Computed values

Within DFT-PBEsol, Ni3Cu5 (Cm, no. 8) (biaxially strained by +1.5% in the (001) plane) is found to have a cell parameter a of 7.995 Å, a lattice constant b of 3.591 Å, a lattice parameter c of 6.916 Å, a volumetric mass density of 9.213 g/cm³, an average nearest-neighbour interatomic distance of 2.455 Å and a minimum first-shell distance around Cu of 2.459 Å. Within PBEsol+D3, MgZnO2 (P3m1, no. 156) (remark: without LO-TO splitting) is found to have a maximum zone-center phonon frequency (no LO-TO splitting) of 564 cm⁻¹.